Simulation summary

formula, symmetry, system, theory, result
orthorhombic Fe3Pd5, "Cmmm, no. 65", spins ferromagnetic, PBEsol+SOC, magnetic moment 1.36 μB per atom
monoclinic Se2Te2TiZr, "C2/m, no. 12", -, rVV10, mean distance from the Ti site to its 6 nearest neighbours 2.749 Å
monoclinic CH4N2Se, "P21/c, no. 14", -, SCAN0, calculated smallest direct gap 5.755 eV
CaF2, Fm-3m, "+3% biaxial strain in the (110) plane, other dimensions held", PBEsol, "hole mass (harmonic mean over directions) 2.004 m_e; energy relative to the unstrained cell 13.63 meV/atom; mean in-plane stress, positive in tension 5.094 GPa"